DFT results

compound; symmetry; case; functional; remark; result
Si₄₄N₆₂H₂₆ model of a-SiN:H with 20% hydrogen content; -; reaction Si-N + HF → Si-F + H-N of one molecule with one Si-N bond, at one 1.78 Å bond picked for a low transition state, with the attacked Si bonded to 4 N, and the leaving N to 1 H and 2 Si at angles of 112° and 133° to the bond, with the molecule beside it, before it reacts; r²SCAN+rVV10; the glass is a bond-switching model; "Bader charge of the attacked Si 3.04 e; Bader charge of the leaving N -1.96 e; Bader charge of the molecule's F -0.81 e; Bader charge of the transferred H 0.72 e"
bare Si(100), with buckled dimers (p(2×2)); -; "band of the rock of CH3 bonded to C (mixed with the C-C stretch of CH3 bonded to C; rock of CH3 bonded to N; the 4th highest in wavenumber of 4 such; 2 modes per cell) at the reacting site after the step Hf(NEtMe)4 → Hf(NEtMe)3* + NEtMe*, 1.2 nm² cell"; PBEsol; "not checked against measurements; the product may have lower forms; rough, from few k-points"; infrared intensity (per cell, summed over both in-plane directions) 74 km/mol
amorphous phase of InGaZnO₄ (3 K/ps quench); -; "Ga atom (bonded to 4 O; 1.91 Å from the defect) at an O vacancy (charge +2; the missing O was bonded to 1 In, 1 Ga and 2 Zn; nearest metals Ga at 1.9 Å, In at 2.1 Å, Zn at 2.5 Å, Zn at 2.5 Å and In at 3.7 Å)"; r2SCAN; "not checked against measurements; a learned potential made the glass; without the cell's charged background, about 0.2 eV higher per unit of positive charge; with the core hole its sign may differ"; "initial-state Ga 1s binding-energy shift (relative to its element's mean in the defect-free film) 0.33 eV; initial-state Ga 1s binding-energy shift (relative to the same atom without the defect) 0.36 eV"
α-cristobalite SiO₂(101) surface with 4.9 single silanol groups per nm²; -; "surface O atom (bonded to 2 Si, and to Zr of the adsorbate; 1.3 Å below the adsorbate-free surface's top heavy atom) beside intact adsorbed ZrBr4, surface concentration Γ = 0.61 nm⁻²"; r²SCAN+rVV10; -; "shortest bond length O-Si 1.64 Å; longest bond length O-Si 1.66 Å; bond length O-Zr (to the adsorbate) 2.59 Å"
wurtzite AlN co-doped with Ca (12.5% of cation sites) and Hf (12.5% of cation sites); -; zero stress, single Al₃₆Ca₆Hf₆N₄₈ SQS, monodomain state; LDA; not checked against measurements; "elastic constant C11 297 GPa; elastic constant C12 144 GPa; elastic constant C13 124 GPa; elastic constant C33 229 GPa; elastic constant C44 91 GPa"
gaseous GaCl2(NEtMe)⁻; -; doublet, anion of: dichloro(ethylmethylamido)gallium; ωB97X-D3(BJ); -; "Hirshfeld charge on the Ga atom 0.17 e; Hirshfeld charge on each Cl atom -0.39 e; Hirshfeld charge on the ethylmethylamido ligand -0.39 e; Hirshfeld spin population on the Ga atom 0.66; Hirshfeld spin population on each Cl atom 0.10; Hirshfeld spin population on the ethylmethylamido ligand 0.15"
unimolecular decomposition of C₂H₅Br(g) to CH₃CHBr(g) and H(g); -; parent molecule: bromoethane; r²SCAN-D4//ωB97X-D3(BJ); not checked against measurements; bond dissociation energy at 0 K 3.92 eV
β-Si3N4(0001) with 6.0 NH2 and 6.0 NH per nm²; -; "surface Si atom (bonded to 3 N, and to O of the adsorbate; 1.4 Å below the adsorbate-free surface's top heavy atom) beside reacted MeCHO (turned into C2H6NO (with NH2 from the slab, on Si)), coverage 0.67 per nm²"; r²SCAN+rVV10; other products may be lower; "shortest bond length Si-N 1.71 Å; longest bond length Si-N 1.73 Å; bond length Si-O (to the adsorbate) 1.65 Å"
SnS-type GeSe monolayer; -; strained by +2% along zigzag and clamped along armchair, atoms relaxed from a polar structure; LDA; not checked against measurements; "2D stress along the armchair axis (positive if tensile) 0.48 N/m; 2D stress along the zigzag axis (positive if tensile) 1.17 N/m"
AlN(10-10), with one OH on each top Al and one H on each top N, after adsorbing 8.6 HF per nm²; -; 0.93 nm² supercell; HSE06//r²SCAN+rVV10; "a rebuilt layer, which a real surface needn't reach; the starting surface has a lower form"; shift of the vacuum level from the unmodified surface (against the potential deep in the slab) -1.81 eV
splitting of chemisorbed C₂H₄ into adsorbed CH₂CH and a hydrogen adatom on Si-terminated Mo₅Si₃(110); -; -; harmonic transition-state theory on RPBE//rev-vdW-DF2; -; "log10 of the forward rate constant in s⁻¹ (200 °C) 3.6; log10 of the forward rate constant in s⁻¹ (300 °C) 5.1; log10 of the forward rate constant in s⁻¹ (400 °C) 6.2; log10 of the backward rate constant in s⁻¹ (300 °C, per site at unit coverages) 8.1; log10 of the reaction probability per collision from the gas (300 °C) -4.1"
Ru(0001) surface with a monolayer of hydrogen adsorbed at fcc hollow sites; -; "surface Ru atom (bonded to 3 H and 9 Ru, and to C of the adsorbate; 0.7 Å above the adsorbate-free surface's top heavy atom) beside intact adsorbed 1,3-dimethylimidazol-2-ylidene, surface concentration Γ = 0.99 nm⁻²"; r²SCAN on r²SCAN+rVV10 geometries; at best metastable, as a reacted form is lower; "Bader charge of Ru (ground state) 0.35 e; Bader charge of Ru (with the core hole, counting its charge) 0.02 e"
(Al, V) co-doped rutile TiO₂ with 1 Al and 1 V on Ti sites in 16 formula units; -; stress-free monoclinic cell (Cm), most stable ordering examined, axes of the rutile prototype with a ≤ b, constant-strain values for one domain at 0 K; LDA; "the same calculation in r2SCAN+rVV10 missed its lab check; the cell is polar, so this may be a frozen ferroelectric's response; undoped rutile TiO2 comes out much too soft"; "mean static permittivity 151; static permittivity along a 138; static permittivity along b 138; static permittivity along c 178"
bare (110) face of molybdenum; -; "reaction BuPO3H2 → C4H10O3P* + H* (by C-H scission; BuPO3H2 = butylphosphonic acid), surface cell area 1.12 nm²"; rev-vdW-DF2//r²SCAN+rVV10; not checked against measurements; reaction energy (from the separated reactants to the adsorbed products, with the surface annealed) -2.19 eV
gas-phase formation of In(C₂H₅)(CH₃)₂ and Zn(C₂H₅)(CH₃) from In(CH₃)₃ and Zn(C₂H₅)₂ via ligand exchange; -; -; ωB97M-V//ωB97X-D3(BJ); not checked against measurements; "reaction enthalpy at 298 K -5.2 kJ/mol; Gibbs energy of reaction at 100 °C and 1 bar -6.8 kJ/mol; Gibbs energy of reaction at 200 °C and 1 bar -7.3 kJ/mol; Gibbs energy of reaction at 300 °C and 1 bar -7.7 kJ/mol; Gibbs energy of reaction at 400 °C and 1 bar -8.2 kJ/mol"
anatase TiO₂ (001) (bulk I41/amd, free-standing slab, 4 cation layers); -; unpassivated; HSE06 on r²SCAN+rVV10 geometries; "not checked against measurements; the k-mesh can miss a band edge"; "ionisation energy (mean of both faces) 7.49 eV; electron affinity (mean of both faces) 3.97 eV; calculated band gap (counting any surface states) 3.52 eV"
amorphous HfO₂ with 6.7×10¹⁴ OH/cm²; -; "reaction O-H* + Hf(OtBu)4 → O-Hf(OtBu)3* + tBuOH (Hf(OtBu)4 = tetrakis(tert-butoxo)hafnium) at a full inhibitor layer of trimethoxy(propyl)silane (bound by Si(nPr)(OMe)3 + H* → SiC5H13O2* + CH4O; 2.5 per nm²), less one molecule per cell,, surface cell area 1.19 nm², p = 10 Pa"; transition-state theory on rev-vdW-DF2//r²SCAN+rVV10; "not checked against measurements; from a constrained structure, not a true saddle; one patch of a glass that a learned potential made; the top may be a constrained point on the way into the layer; with estimated vibrations"; "log10 of the reverse rate constant in s⁻¹ (250 °C) 9.1; log10 of the reaction probability per collision (250 °C) -15.2"
gallium mononitride; -; platinum at an interstitial site, total magnetic moment 0 μB for q = +2 and 1 μB for q = +1; r2SCAN; this method missed its lab check; "transition level above valence band (+2/+1) 0.19 eV; transition level below conduction band (+2/+1) 2.17 eV"
Ruddlesden-Popper Ca3Ti2O7; -; (001) film at 0% biaxial strain, space group Cmc21, the ideal Ruddlesden-Popper cell's axes a ≤ b; r²SCAN+rVV10; not checked against measurements; "mean polar displacement of Ti along a 0.035 Å; mean polar displacement of Ti along b 0.035 Å; mean polar displacement of Ti along c 0.000 Å"
WZ GaN(0001) between Mo-terminated MoN(0001) plates with no voltage across them; -; 8 cation planes thick, NiAs-type MoN strained to fit the film, single domain; r²SCAN+rVV10; "not checked against measurements; an interface reacted; carriers spilled into the film in r2SCAN+rVV10, so barriers and fields reflect a pinned band edge, not the interface"; "out-of-plane zero-field polarization of the structure in the film's middle (counted from the layered hexagonal structure) 135.3 μC/cm²; electric displacement field in the film's middle 137.0 μC/cm²"
hexagonal niobium disilicide; P6₂22, hexagonal; randomly located oxygen interstitial defects (O_i), c = 12.2/100 per lattice site; PBEsol; -; "density 5.48 g/cm³; volume change from the perfect crystal with as many sites (uncertain by 0.5 points or more) 8.4 %"
NiAl; Pm-3m; free-standing 3.04 nm thick (110) film, 15 atomic layers, 300 K, current along [001], by projection on atomic spheres; r2SCAN; -; share of the ballistic conductance carried by surface states (over 75% of their weight within 5 Å of the surface) 5 %
gaseous AsPhCl2; -; -; PBE0-D3(BJ); -; "dipole moment 3.23 D; HOMO energy -7.79 eV; calculated HOMO-LUMO gap 6.01 eV; zero-point energy 245.9 kJ/mol; standard entropy at 298 K 408 J/(mol K); harmonic wavenumber of the strongest infrared band 382 cm-1"
elemental rhodium; -; migration of the nitrogen interstitial, path: the lowest for long-range travel; RPBE; the same calculation in PBEsol missed its lab check; "lowest principal value of the saddle's elastic dipole less the ground state's orientation average (positive if it expands the crystal) -3.1 eV; middle principal value of the saddle's elastic dipole less the ground state's orientation average (positive if it expands the crystal) 8.3 eV; highest principal value of the saddle's elastic dipole less the ground state's orientation average (positive if it expands the crystal) 8.3 eV"